Computed values

ZrN (No. 225), fully relaxed (111)[1-10] shear deformation by r²SCAN => smallest zirconium–nitrogen separation at maximum stress between atoms that were neighbours at zero strain 2.17 Å, maximum Zr–N bond length at peak stress (bonds as defined in the unstrained crystal) 2.57 Å